DFT results

HSE06 run on defect complex of Hf_In and H near the interface of amorphous HfO₂ on amorphous In₃GaZn₂O₈, depth in a-In₃GaZn₂O₈ = 3.1 Å, relative to interface 1 (remark: one site in one model; not checked against measurements) finished: binding energy (positive if bound) relative to interstitial H 6.3 Å into the amorphous In₃GaZn₂O₈, Fermi level at the VBM of amorphous In₃GaZn₂O₈ = -0.39 eV, Eb(H) referenced to H interstitial 6.3 Å inside a-In₃GaZn₂O₈, bound > 0, EF = midgap of a-In₃GaZn₂O₈ = -0.39 eV, binding energy versus interstitial H 6.3 Å into amorphous In₃GaZn₂O₈, positive if bound, n-type limit with EF at the a-In₃GaZn₂O₈ CBM = -0.39 eV
LAK on r2SCAN geometries run on amorphous indium-gallium oxide (2:1 In:Ga), In atom (neighbours O at 2.12, 2.16, 2.20, 2.23 and 2.25 Å; nearest metal Ga at 3.04 Å; 2.1 Å from the defect) with the most spin in its sphere at an O vacancy (charge +1; the missing O was bonded to 1 In and 2 Ga; nearest metals Ga at 2.0 Å, In at 2.1 Å, Ga at 2.6 Å, Ga at 2.9 Å and In at 3.6 Å) (remark: not checked against measurements; a learned potential made the glass; the structure isn't a minimum in HSE06; it may ionize in a larger cell; the isotropic part lacks core polarization; this form is never the stable one in HSE06) finished: Fermi contact term for ¹¹⁵In = 2281 MHz, smallest-magnitude principal value of the ¹¹⁵In hyperfine tensor = 2224 MHz, principal ¹¹⁵In hyperfine coupling constant of intermediate magnitude = 2227 MHz, principal hyperfine parameter Aii of ¹¹⁵In (largest in magnitude) = 2391 MHz
r2SCAN + a Boltzmann size-effect model run on LaPd₂Si₂ [I4/mmm, No. 139], monocrystalline with (101) top facet, current flow in the plane of that facet and normal to [010], zero surface specularity (remark: not checked against measurements; its bulk resistivity comes from a calculation that missed its lab check) finished: thin-film resistivity at 295 K and 5 nm thickness = 21.4 μΩ cm, thin-film resistivity at 295 K and 10 nm thickness = 17.1 μΩ cm, thin-film resistivity at 295 K and 20 nm thickness = 14.9 μΩ cm
HSE06 run on Na-for-B substitution in a suspended h-BN monolayer (remark: such sites, shapes and spins missed their lab check) finished: shortest Na–N bond length, charge state -1 = 2.17 Å, net atomic charge of Na from Bader analysis, charge state -1 = 0.87 e, net spin polarization N_↑ − N_↓ in the -2 charge state = 0.0 μB, shortest Na–N bond length, charge state -2 = 2.17 Å, net atomic charge of Na from Bader analysis, charge state -2 = 0.85 e
r2SCAN+rVV10 run on SiMe3(NHSiMe3) adsorbed on α-cristobalite SiO2(101) with 4.9 Si-CH3 per nm², undissociated, 0.61 molecules/nm² finished: net charge of the adsorbed species by Bader partitioning = 0.01 e, adsorption-induced change in vacuum level, ΔE_vac = 0.11 eV
HSE06 on r2SCAN geometries run on InGaZnO₄ in the amorphous phase, In atom (bonded to 5 O; to 6 O without the defect; 2.45 Å from the defect) at an O vacancy holding one H (charge +1; as H on metal; the missing O was bonded to 1 In, 1 Ga and 2 Zn; nearest metals Ga at 1.9 Å, Zn at 2.3 Å, Zn at 2.4 Å, In at 2.5 Å and Zn at 3.2 Å) (remark: such values missed their lab check, which had only other elements; a learned potential made the glass) finished: ¹¹⁵In C_Q = -273 MHz
transition-state theory on ωB97M-V//PBE0-D3(BJ) run on gas-phase reaction GaH3 + NH3 → GaH2(NH2) + H2 (remark: not checked against measurements; the barrier from the reactants' complex may be much higher) finished: log10 k_eff (s⁻¹) per molecule at 100 Pa co-reactant pressure and 200 °C = -4.3, log10 k_eff (s⁻¹) per molecule at 100 Pa co-reactant pressure and 300 °C = -2.9, log10 k_eff (s⁻¹) per molecule at 100 Pa co-reactant pressure and 400 °C = -1.9
r2SCAN+SOC + Boltzmann transport with a constant mean free path run on La₃Ni₃Zn [Cmcm, No. 63], r2SCAN-relaxed structure, a < b < c (remark: not checked against measurements) finished: three-axis-averaged transverse orbital Δρ/ρ(0) at Bℓ = 100 T nm (ℓ the mean free path) = 3.6 %, three-axis-averaged transverse orbital Δρ/ρ(0) at Bℓ = 1000 T nm (ℓ the mean free path) = 77 %, longitudinal Lorentz-force magnetoresistance Δρ/ρ0 (three-axis mean, B × mean free path = 100 T nm) = 1.3 %, longitudinal Lorentz-force magnetoresistance Δρ/ρ0 (three-axis mean, B × mean free path = 1000 T nm) = 18 %
HISS + transition-state theory with a kT/h prefactor run on an As dangling bond (backed by one As, one Ga and one In) near the interface of Al2O3 on As-terminated In0.5Ga0.5As(001), 1.3 Å into the In0.5Ga0.5As from interface 1, the upper As-terminated (001) face of In0.5Ga0.5As against Al2O3, total charge +1, reaction: As-H + H in a bond of the channel → bare As + H2 (remark: one path at one site in one model; the bonds that change differ from those named; a lower spin state wasn't relaxed; not checked against measurements) finished: log10(k_reverse [s⁻¹]) at 125 °C, incl. ZPE = 2.8, log10(k_reverse [s⁻¹]) at 400 °C, incl. ZPE = 7.2
transition-state theory on rev-vdW-DF2//r2SCAN+rVV10 run on bare (110) face of tungsten, reaction Hf(NEtMe)4 → C12H31HfN4* + H* (by C-H scission; Hf(NEtMe)4 = tetrakis(ethylmethylamido)hafnium) at a full inhibitor layer of butanethiol (bound by BuSH → C4H9* + S* + ½ H2; 2.7 per nm²), supercell area 1.48 nm², p_gas = 10 Pa (remark: not checked against measurements; a product has no bond to the surface, and might desorb; assumes that the H is carried off; its electronic state is in doubt; the inhibitors move aside, over an unknown barrier; with estimated vibrations) finished: lg(r_net / s⁻¹) per site, competing pathways excluded, T = 150 °C = -7.8, lg(r_net / s⁻¹) per site, competing pathways excluded, T = 250 °C = -7.8, lg(r_net / s⁻¹) per site, competing pathways excluded, T = 350 °C = -7.6
r2SCAN run on amorphous In-Ga-Zn oxide (In:Ga:Zn = 1:2:1), O atom (bonded to 1 In and 2 Ga; 2.70 Å from the defect) at an O vacancy holding one H (charge -1; as H on metal; the missing O was bonded to 3 In and 1 Ga; nearest metals Ga at 2.3 Å, In at 2.3 Å, In at 2.4 Å, In at 2.5 Å and Zn at 3.1 Å) (remark: such values missed their lab check; a learned potential made the glass; it may ionize in a larger cell; metals trap two of the electrons, and in HSE06 such forms are almost never as stable as charge +1; includes a lasting rearrangement of the glass) finished: oxygen-17 quadrupolar coupling C_Q = 5.72 MHz, quadrupolar asymmetry = 0.07
HSE06 run on a-In-Ga-O (In:Ga = 3:1) containing an H_i defect, average over sites (remark: a learned potential made the glass; not checked against measurements; in r2SCAN it would probably ionise first at some sites) finished: minimum single-hop migration barrier of H among metal sites, q = -1 = 0.75 eV
RPBE//rev-vdW-DF2 run on reaction CHNH* → CH* + NH* on Al-terminated γ-TiAl(110) finished: barrier height from the adsorbed reactant to the transition state = 0.37 eV
r2SCAN+rVV10 run on Re_4 cluster on monolayer WSe₂, unreacted with the surface (remark: this method missed its lab check) finished: energy of the heaped or upright form less the flat-lying form = -0.40 eV
r2SCAN run on interstitial H in amorphous In-Ga-Zn-O with an In:Ga:Zn atomic ratio of 2:3:1, q = -1, H–Ga = 1.59 Å, H–In = 2.16 Å, nearest O at 2.45 Å from H (remark: a learned potential made the glass; this method's wavenumbers just missed their lab check) finished: highest hydrogen mode frequency, harmonic = 1816 cm⁻¹, H Bader charge = -0.44 e
ωB97M-V//ωB97X-D3(BJ) run on gaseous CrOCl, name: chlorooxochromium finished: anion relaxation energy (E_relaxed − E_neutral geometry) = -0.24 eV
HISS run on m-HfO₂, N at the O position (N_O), at the O site with 4 Hf neighbors (average distance 2.20 Å), spin moment 1 μB in the 0 charge state and 0 μB in the -1 charge state, with the 0 charge state in a metastable structure (remark: one charge is never the lowest (negative U); such barriers missed their lab check, and real ones can be far lower) finished: classical electron capture barrier at charge 0 from the configuration coordinate diagram = 1.66 eV, activation barrier for capture of an electron at charge 0, Marcus model = 1.82 eV
r2SCAN run on additional hafnium atom in the amorphous Ti₄₂C₁₇N₄₁ matrix, starting positions at the largest voids, after relaxation, mean over sites (remark: this method missed its lab check; a learned potential made the glass; single hops understate the barrier to diffusion) finished: lowest single-hop migration barrier = 1.59 eV, E_sol at the saddle point of the easiest hop, referenced to bulk Hf = -0.33 eV
transition-state theory on rev-vdW-DF2//r2SCAN+rVV10 run on Cu native-oxide surrogate, Cu₂O(100) with 5.6 bridging OH per square nanometer, HfCl4 adsorbed on a full inhibitor layer of ethanol (bound by EtOH + OH* → C2H5O* + H2O; 5.6 per nm²), less one molecule per cell,, supercell area 1.43 nm², p_gas = 10 Pa (remark: not checked against measurements; with estimated vibrations) finished: lg θeq for molecular adsorption at 250 °C, with no reactions considered = -7.1
HSE06 on r2SCAN geometries run on amorphous 1:3:2 indium-gallium-zinc oxide, Ga atom (bonded to 4 O; to 5 O without the defect; 3.79 Å from the defect) at an O vacancy holding one H (charge +1; as H on metal; the missing O was bonded to 2 Ga and 1 Zn; nearest metals Ga at 2.0 Å, Ga at 2.0 Å, Zn at 2.9 Å, Ga at 3.2 Å and Ga at 3.3 Å) (remark: such values missed their lab check; a learned potential made the glass) finished: ⁷¹Ga quadrupolar coupling constant C_Q = 25.7 MHz
RPBE on r2SCAN geometries run on Re [P6₃/mmc, No. 194], Cu substitutional (Cu_Re) (remark: not checked against measurements) finished: E_sol(Cu) vs. bulk Cu = 0.75 eV
scalar-relativistic Hartree-Fock run on an isolated pair of neutral Ne and Te atoms, lowest electronic state found, classical scattering by the repulsive part of the potential, by centre-of-mass energy (remark: not checked against measurements) finished: momentum-transport cross section for collisions at 100 eV = 3.47 Å², momentum-transport cross section for collisions at 300 eV = 2.13 Å², momentum-transport cross section for collisions at 1000 eV = 1.03 Å², momentum-transport cross section for collisions at 3000 eV = 0.484 Å²
r2SCAN run on wurtzite GaN, Tc-on-Ga substitution, spin-polarized, total moment 1 μB at charge state +1 and 0 μB at charge state 0 (remark: such values missed their lab check) finished: 0 K emission peak width (FWHM) for capture of a VBM hole by the 0 charge state = 0.39 eV
r2SCAN+rVV10//rev-vdW-DF2 run on SiBrCl/HfSi(210) (Si termination, lattice parameters b < c < a) (remark: the same calculation in rev-vdW-DF2 missed its lab check) finished: energy of formation from HCl(g), SiH₄(g), HBr(g) and H₂(g) = -2.90 eV